Computed values

LaPd2ZnAl (space group I-4m2) by DFT-r2SCAN → width of hyperbolic range 0.00 eV, mean interband ε2 from 800 to 2500 nm 42
Ba6RhAu2 (space group P21/c) by DFT-r2SCAN → resistivity times mean free path along worst axis 66.4 ×10⁻¹⁶ Ω m²
ZnAl2S4 (space group I-4) by DFT-r2SCAN → energy above hull 0.0 meV/atom, cohesive energy 4.12 eV/atom, density 2.81 g/cm³ [experiment: ZnAl2S4 (wurtzite, P63mc): density = 2.65 g/cm³ (experimental density)]
Ba3MnSb2O9 (space group C2/c) by r2SCAN+U → hole mass (along a) 0.63 m_e
Y6Ru5Zn (space group Immm), Mössbauer signal from 99Ru nuclei by DFT-r2SCAN → mean isomer shift against Ru metal -0.16 mm/s
Na3UNp2N6 (space group C2/m) by DFT-r2SCAN → other spins edge below the valence band top 1.26 eV, other spins edge above the conduction band bottom 0.54 eV
La3Cu3Bi4 (space group I-43d) by r2SCAN+rVV10 → mean Bader charge (La) 1.48 e, mean Bader charge (Cu) -0.41 e, mean Bader charge (Bi) -0.80 e
Rb3NpO4 (space group P2/c) by DFT-r2SCAN → energy above hull 0.0 meV/atom, cohesive energy 4.65 eV/atom, density 5.78 g/cm³, formation energy with spin-orbit coupling -2.418 eV/atom
BaAg2GeSe2S2 (space group C2) by r2SCAN+rVV10 shifted to the HSE06 gap → refractive index at 589 nm (along b) 2.61, refractive index at 589 nm (at 15° from a) 2.78, refractive index at 589 nm (at 28° from c) 2.83
Y2RuZn16 (space group R3m) by DFT-r2SCAN → states at the Fermi level per eV per atom of its element (Y 4d) 0.98, states at the Fermi level per eV per atom of its element (Ru 4d) 1.03, states at the Fermi level per eV per atom of its element (Zn 3d) 0.010
CrMnNi2 (space group I4/mmm) by DFT-r2SCAN → magnetic moment 0.0 μB/atom
SrAgAuGa2 (space group Imm2) by DFT-r2SCAN → volume 22 Å³/atom